{"formula": "monoclinic TiSnS3Se", "sg": "Pm, no. 6", "case": "P = 4 GPa", "xc": "rVV10", "lattice constant a [Å]": 5.456, "b lattice parameter [Å]": 3.564, "unit cell dimension c [Å]": 6.413, "density [g/cm³]": 4.551, "average distance from each atom to its closest neighbor [Å]": 2.500, "distance from titanium to the closest atom in its first coordination shell [Å]": 2.449}
{"formula": "tetragonal Fe2RuAl3", "sg": "P4/mmm, no. 123", "xc": "DFT (PBEsol)", "K0 [GPa]": 191}